At the r2SCAN meta-GGA level, a P-on-In antisite defect (P<sub>In</sub>) in zinc-blende InP (charge state 0, C_3v symmetry) shows a mean distance from P to 3 P neighbours (for the defect's P, 64-site cell, one k-point) of 2.260 Å and a net spin moment of 0 μB.